DFT results

[r²SCAN] GaMoO4F in P4/nmm, at 4 GPa: min. optical phonon freq. at Γ (imag. as negative) = -113.9 cm^-1
[HSEsol] Ni2S in Cmcm, in the Ni2Se lattice: computed band-gap energy = 0.0 eV
[PBEsol] TlCdPCl6 in P312: average ε∞ = 4.164, n_avg (long-wavelength limit, mean over directions) = 2.041, signed birefringence (nε − nω) = -0.068
[vdW-DF3-opt1] Mg2Si in P4/nmm: DOS near EF (about ±0.2 eV) = 0.284 states/eV per atom
[Stillinger-Weber (force field)] HgZn2CdSSe3 in Cm, +1.5% (001) biaxial strain: energy relative to the unstrained structure = 3.497 meV per atom, average in-plane normal stress (+ tensile, − compressive) = 1.521 GPa
[HSE06] BaSrAgBi in F-43m, +1.5% (111) biaxial strain: min. optical phonon freq. at Γ (imag. as negative) = 49.41 cm^-1
[PBEsol] NiS2 in Pa-3, in the AgS2 lattice: magnetic moment per atom = 0.3 μB per atom
[PET-OMat-S (machine-learned potential)] La2Ir2Ni in Immm, +4.5% biaxial strain in the (001) plane, other dimensions held: energy relative to the unstrained structure = 59.95 meV per atom, average in-plane normal stress (+ tensile, − compressive) = 8.912 GPa